First-principles data

r²SCAN gives K3BN2 (R-3c) a distance between the nearest boron and nitrogen atoms of 1.35 Å and a distance between the nearest potassium and nitrogen atoms of 2.86 Å.